DFT results

At the DFT-PBEsol level, Zn3AsBr2Cl [Pm, #6] shows a polycrystalline P-wave velocity of 3.091 km s⁻¹, a shear sound speed (polycrystalline) of 1.715 km s⁻¹ and an elastic Debye temperature θ<sub>D</sub> of 190.2 K.